DFT results

In3MoNi12 in P4/mmm, tetragonal was studied in r2SCAN meta-GGA, where its bare plasma frequency ωpl equals 2.06 eV, its RMS Fermi velocity equals 2.04 ×10⁵ m/s, its ρ0λ product equals 29.7 ×10⁻¹⁶ Ω m², its smallest principal plasma frequency equals 1.33 eV, its maximum plasma frequency equals 2.34 eV and its figure of merit ρλ along the optimal transport axis equals 23.1 ×10⁻¹⁶ Ω m².
Within r2SCAN meta-GGA, Al2CuS4 in Fd-3m, cubic is found to have a bare plasma frequency ωpl of 2.58 eV, an RMS Fermi velocity of 2.92 ×10⁵ m/s and a ρ0λ product of 22.8 ×10⁻¹⁶ Ω m².
Within r2SCAN meta-GGA, AuInLa in Pnma, orthorhombic is found to have a bare plasma frequency ωpl of 2.86 eV, an RMS Fermi velocity of 3.22 ×10⁵ m/s, a ρ0λ product of 21.6 ×10⁻¹⁶ Ω m², a smallest principal plasma frequency of 2.73 eV, a maximum plasma frequency of 3.06 eV and a figure of merit ρλ along the optimal transport axis of 19.0 ×10⁻¹⁶ Ω m².
Ca2CuMg in Cmcm, orthorhombic was studied in r2SCAN meta-GGA, where its bare plasma frequency ωpl equals 4.18 eV, its RMS Fermi velocity equals 5.04 ×10⁵ m/s, its ρ0λ product equals 16.0 ×10⁻¹⁶ Ω m², its smallest principal plasma frequency equals 4.10 eV, its maximum plasma frequency equals 4.33 eV and its figure of merit ρλ along the optimal transport axis equals 14.6 ×10⁻¹⁶ Ω m².
Within r2SCAN+rVV10, MnPdSb6 in C2/m, monoclinic is found to have a bare plasma frequency ωpl of 3.08 eV, an RMS Fermi velocity of 4.69 ×10⁵ m/s, a ρ0λ product of 26.5 ×10⁻¹⁶ Ω m², a smallest principal plasma frequency of 3.02 eV, a maximum plasma frequency of 3.12 eV and a figure of merit ρλ along the optimal transport axis of 25.9 ×10⁻¹⁶ Ω m².
Within r2SCAN meta-GGA, Ag2BiSn2 in P4/mbm, tetragonal is found to have a bare plasma frequency ωpl of 5.72 eV, an RMS Fermi velocity of 7.88 ×10⁵ m/s, a ρ0λ product of 13.0 ×10⁻¹⁶ Ω m², a smallest principal plasma frequency of 5.51 eV, a maximum plasma frequency of 6.13 eV and a figure of merit ρλ along the optimal transport axis of 11.6 ×10⁻¹⁶ Ω m².
Al6CuLa in P4/mmm, tetragonal was studied in r2SCAN meta-GGA, where its bare plasma frequency ωpl equals 3.74 eV, its RMS Fermi velocity equals 6.42 ×10⁵ m/s, its ρ0λ product equals 24.8 ×10⁻¹⁶ Ω m², its smallest principal plasma frequency equals 3.16 eV, its maximum plasma frequency equals 3.99 eV and its figure of merit ρλ along the optimal transport axis equals 22.5 ×10⁻¹⁶ Ω m².
GaAl3 in Pmmm was studied in r2SCAN meta-GGA, where its bare plasma frequency ωpl equals 11.95 eV, its RMS Fermi velocity equals 15.2 ×10⁵ m/s, its ρ0λ product equals 5.48 ×10⁻¹⁶ Ω m², its smallest principal plasma frequency equals 11.59 eV, its maximum plasma frequency equals 12.13 eV and its figure of merit ρλ along the optimal transport axis equals 5.31 ×10⁻¹⁶ Ω m².